## amorphous oxide with a metal composition of In:Ga:Zn = 3:1:2, O atom (bonded to 2 In and 1 Ga; to 1 In, 1 Ga and 1 Zn without the defect; 2.64 Å from the defect) at interstitial H (charge -1; as H on metal; nearest metals Zn at 1.7 Å, In at 1.9 Å, Ga at 2.4 Å, Zn at 3.2 Å and In at 3.3 Å)
DFT-r2SCAN results
remark: such values missed their lab check; a learned potential made the glass; usually not the lowest form at this charge
quadrupole coupling C_Q of ¹⁷O: 4.82 MHz
field-gradient asymmetry η: 0.81

## amorphous oxide with a metal composition of In:Ga:Zn = 2:3:1, O atom (bonded to 1 In and 2 Ga; to 2 In and 2 Ga without the defect; 2.37 Å from the defect) at an O vacancy holding one H (charge +1; as H on metal; the missing O was bonded to 2 In and 1 Ga; nearest metals Ga at 1.7 Å, In at 2.1 Å, In at 3.3 Å, In at 3.5 Å and Ga at 3.6 Å)
HSE06 on r2SCAN geometries results
remark: such values missed their lab check; a learned potential made the glass
quadrupole coupling C_Q of ¹⁷O: -2.59 MHz

## amorphous form of Ga₂O₃, O atom (bonded to 3 Ga at 1.84 to 1.94 Å), defect-free, quenched sample 2
DFT-r2SCAN results
remark: such values missed their lab check; a learned potential made the glass
quadrupole coupling C_Q of ¹⁷O: 5.34 MHz
field-gradient asymmetry η: 0.45

## amorphous oxide with a metal composition of In:Ga:Zn = 2:2:1, O atom (bonded to 2 In and 1 Ga at 1.79 to 2.07 Å), defect-free, quenched sample 1
LAK on r2SCAN geometries results
remark: such values missed their lab check; a learned potential made the glass
quadrupole coupling C_Q of ¹⁷O: 4.99 MHz

## amorphous form of In₂O₃, O atom (bonded to 4 In; 3.03 Å from the defect) at an O vacancy (charge 0; the missing O was bonded to 3 In; nearest metals In at 1.5 Å, In at 1.8 Å, In at 3.0 Å, In at 3.6 Å and In at 3.7 Å)
HSE06 on r2SCAN geometries results
remark: such values missed their lab check; a learned potential made the glass
quadrupole coupling C_Q of ¹⁷O: 2.20 MHz

## amorphous oxide of Ga and Zn in the atomic ratio 2:1, O atom (bonded to 2 Ga and 2 Zn at 1.85 to 2.16 Å), defect-free, quenched sample 1
r2SCAN with semicore states results
remark: such values missed their lab check; a learned potential made the glass
quadrupole coupling C_Q of ¹⁷O: -3.52 MHz

## amorphous oxide of In and Zn in the atomic ratio 1:1, O atom (bonded to 2 In and 2 Zn; 3.28 Å from the defect) at an O vacancy holding one H (charge -1; as H on metal; the missing O was bonded to 1 In and 3 Zn; nearest metals Zn at 1.8 Å, Zn at 2.1 Å, In at 2.2 Å, Zn at 2.4 Å and Zn at 3.3 Å)
HSE06 on r2SCAN geometries results
remark: such values missed their lab check; a learned potential made the glass; it may ionize in a larger cell; metals trap two of the electrons, and in HSE06 such forms are almost never as stable as charge +1
quadrupole coupling C_Q of ¹⁷O: 1.59 MHz

## amorphous form of InGaZnO₄, O atom (bonded to 3 In; 2.99 Å from the defect) at an O vacancy holding one H (charge -1; as H on metal; the missing O was bonded to 1 In, 1 Ga and 2 Zn; nearest metals Ga at 1.7 Å, Zn at 2.0 Å, Zn at 2.4 Å, In at 3.1 Å and Ga at 3.2 Å)
LAK on r2SCAN geometries results
remark: such values missed their lab check; a learned potential made the glass; it may ionize in a larger cell; metals trap two of the electrons, and in HSE06 such forms are almost never as stable as charge +1
quadrupole coupling C_Q of ¹⁷O: 4.91 MHz

## amorphous oxide with a metal composition of In:Ga:Zn = 2:1:1, O atom (bonded to 3 In at 2.05 to 2.13 Å), defect-free, quenched sample 6
DFT-r2SCAN results
remark: such values missed their lab check; a learned potential made the glass
quadrupole coupling C_Q of ¹⁷O: 4.54 MHz
field-gradient asymmetry η: 0.22

## amorphous oxide with a metal composition of In:Ga:Zn = 1:3:2, O atom (bonded to 2 Ga and 1 Zn; 3.01 Å from the defect) at interstitial H (charge +1; as a hydroxyl; nearest metals Ga at 2.5 Å, Zn at 2.6 Å, Zn at 2.6 Å, Zn at 2.7 Å and Zn at 2.7 Å)
LAK on r2SCAN geometries results
remark: such values missed their lab check; a learned potential made the glass
quadrupole coupling C_Q of ¹⁷O: 4.56 MHz

## amorphous oxide with a metal composition of In:Ga:Zn = 2:1:3, O atom (bonded to 2 In and 1 Ga; 3.77 Å from the defect) at interstitial H (charge +1; as a hydroxyl; nearest metals Zn at 2.4 Å, Zn at 2.4 Å, In at 2.7 Å, In at 2.8 Å and In at 2.8 Å)
HSE06 on r2SCAN geometries results
remark: such values missed their lab check; a learned potential made the glass
quadrupole coupling C_Q of ¹⁷O: 5.23 MHz

## amorphous oxide with a metal composition of In:Ga:Zn = 1:1:2, O atom (bonded to 2 In, 1 Ga and 1 Zn at 1.86 to 2.26 Å), defect-free, quenched sample 6
r2SCAN with semicore states results
remark: such values missed their lab check; a learned potential made the glass
quadrupole coupling C_Q of ¹⁷O: -2.43 MHz